- bulk GaSb (F-43m) in which Si substitutes for 6.25% of the Ga (N_Si = 1.1×10²¹ cm⁻³), periodic array of neutral dopants, at the undoped r2SCAN+rVV10 lattice, no spin-orbit coupling: TASK on r2SCAN geometries (remark: not checked against measurements; the sampled k-points may miss some valleys) height of the Fermi level above the conduction band bottom in the undoped crystal with the same free-electron density and a uniform neutralising background 0.682 eV